BeGa2O4 (space group Pnma, no. 62), carriers: holes
functional: HSE06 with spin-orbit coupling where it matters, at 300 K
valence-band DOS effective mass md* from HSE06: 1.47 m_e

NH4In4Br5 (space group Cmm2, no. 35)
functional: r²SCAN+rVV10
net magnetization: 0.00 μB/atom

ZrSn2Se4 (space group Pbam, no. 55)
functional: r2SCAN
net magnetization: 0.00 μB/atom

Ba3InN3 (space group P63/m)
functional: r2SCAN
heat of formation: -0.51 eV/atom

Zn2BeSe3 (space group Imm2)
functional: r²SCAN+rVV10
heat of formation: -0.85 eV/atom

zincblende MgSe (space group F-43m, no. 216), temperature: 300, grain: 20
functional: Boltzmann equation in PET-MAD, on a structure that the potential relaxed and DFT didn't
relative coherence contribution to the lattice thermal conductivity at 300 K (BTE, machine-learned potential): 1.03 %
MLIP-BTE ratio of four-phonon to total scattering for heat-conducting modes at T = 300 K: 15.6 %
κ-weighted median phonon MFP (MLIP, BTE, 300 K): 82.1 nm
κL along a at 300 K (MLIP, BTE): 24.75 W/mK
BTE-calculated LTC along the b axis at 300 K using a machine-learning force field (MLFF): 24.75 W/mK
κL along c at 300 K (MLIP-BTE): 24.75 W/mK

ZnNi3O4 (space group Pm-3m, no. 221), temperature: 300, grain: 20
functional: r²SCAN+U
relative weight of four-phonon processes in the scattering of heat-conducting phonons at 300 K (r2SCAN+U Boltzmann transport): 7.9 %
r2SCAN+U BTE phonon MFP at 50% thermal conductivity accumulation at 300 K: 268.7 nm

NaAuO2 (space group Cmcm, no. 63)
functional: HSE06
lattice thermal conductivity along the most conductive direction at 300 K from the Boltzmann transport equation with HSE06: 34.48 W/mK